{"compound": "CuGaTe2 (110) (I-42d)/InP (110) (F-43m) heterostructure", "method": "r2SCAN+rVV10 with dielectric-dependent hybrid r2SCAN band edges", "remark": "this method missed its lab check", "conduction band discontinuity ΔEc (positive if higher in CuGaTe2) [eV]": 0.39}
{"compound": "KCl (100) (Fm-3m)/Si (100) (Fd-3m) heterostructure", "method": "r2SCAN+rVV10", "remark": "this method missed its lab check", "conduction band discontinuity ΔEc (positive if higher in KCl) [eV]": 1.85}
{"compound": "AlSb (110) (F-43m)/CdSe (110) (F-43m) heterostructure", "method": "r2SCAN+rVV10 with dielectric-dependent hybrid r2SCAN band edges", "remark": "this method missed its lab check", "conduction band discontinuity ΔEc (positive if higher in AlSb) [eV]": 1.29}
{"compound": "Si (110) (Fd-3m)/AlP (110) (F-43m) heterostructure", "method": "HSE06", "remark": "this method missed its lab check", "conduction band discontinuity ΔEc (positive if higher in Si) [eV]": -0.04}
{"compound": "GaP (110) (F-43m)/ZnS (110) (F-43m) heterostructure", "method": "r2SCAN+rVV10 with HSE06 band edges", "remark": "this method missed its lab check", "conduction band discontinuity ΔEc (positive if higher in GaP) [eV]": -0.06}
{"compound": "SiC (111)B (F-43m)/AlN (0001)A (P63mc) heterostructure", "method": "r2SCAN+rVV10", "remark": "this method missed its lab check", "conduction band discontinuity ΔEc (positive if higher in SiC) [eV]": -2.32, "experiment": "the interface of SiC with AlN: conduction band offset = 1.7 eV (AlN's edge is the higher, SiC is the 4H polytype)"}
{"compound": "CuGaSe2 (110) (I-42d)/Ge (110) (Fd-3m) heterostructure", "method": "r2SCAN+rVV10 with dielectric-dependent hybrid r2SCAN band edges", "remark": "this method missed its lab check", "conduction band discontinuity ΔEc (positive if higher in CuGaSe2) [eV]": -0.05}
{"compound": "F-43m InP(100) on F-43m ZnSe(100), fit 2", "method": "r2SCAN+rVV10 with HSE06 band edges", "remark": "this method missed its lab check", "conduction band discontinuity ΔEc (positive if higher in InP) [eV]": -0.86}
{"compound": "F-43m GaAs(110) on F-43m AlP(110)", "method": "r2SCAN+rVV10", "remark": "this method missed its lab check", "conduction band discontinuity ΔEc (positive if higher in GaAs) [eV]": 0.08}
{"compound": "CuInTe2 (110) (I-42d)/CuGaTe2 (110) (I-42d) heterostructure", "method": "HSE06", "remark": "this method missed its lab check", "conduction band discontinuity ΔEc (positive if higher in CuInTe2) [eV]": -0.40}
{"compound": "CuInSe2 (110) (I-42d)/CuGaSe2 (110) (I-42d) heterostructure", "method": "r2SCAN+rVV10 with dielectric-dependent hybrid r2SCAN band edges", "remark": "this method missed its lab check", "conduction band discontinuity ΔEc (positive if higher in CuInSe2) [eV]": -0.55}
{"compound": "ZnS (110) (F-43m)/CuAlS2 (110) (I-42d) heterostructure", "method": "r2SCAN+rVV10 with dielectric-dependent hybrid r2SCAN band edges", "remark": "this method missed its lab check", "conduction band discontinuity ΔEc (positive if higher in ZnS) [eV]": -0.34}
{"compound": "CuAlTe2 (110) (I-42d)/CuInSe2 (110) (I-42d) heterostructure", "method": "r2SCAN+rVV10", "remark": "this method missed its lab check", "conduction band discontinuity ΔEc (positive if higher in CuAlTe2) [eV]": 1.75}
{"compound": "InAs (100) (F-43m)/CdSe (100) (F-43m) heterostructure, coincidence cell 3", "method": "r2SCAN+rVV10", "remark": "this method missed its lab check", "conduction band discontinuity ΔEc (positive if higher in InAs) [eV]": -0.44}
{"compound": "F-43m BeTe(110) on I-42d CuInSe2(110)", "method": "r2SCAN+rVV10", "remark": "this method missed its lab check", "conduction band discontinuity ΔEc (positive if higher in BeTe) [eV]": 1.80}
{"compound": "InP (110) (F-43m)/AlAs (110) (F-43m) heterostructure", "method": "r2SCAN+rVV10 with HSE06 band edges", "remark": "this method missed its lab check", "conduction band discontinuity ΔEc (positive if higher in InP) [eV]": -0.38}